Simulation summary

r²SCAN+rVV10 gives the reaction As-Se + HCl → As-Cl + H-Se of one molecule with one As-Se bond in amorphous phase of As2Se3 (single 2.42 Å bond picked for low TS energy, attacked As 3-fold coordinated by Se, leaving Se 2-fold coordinated by As, bond angle at that Se 105°) (remark: not checked against measurements; a learned potential made the glass) a reactant complex energy with respect to the isolated molecule and the empty glass of -0.37 eV.